Calculated properties

| compound | space group | functional | net magnetic moment [μB/atom] |
|---|---|---|---|
| Hf<sub>2</sub>Ir<sub>2</sub>Co<sub>2</sub>InGa | No. 115 | WC | 0.25 |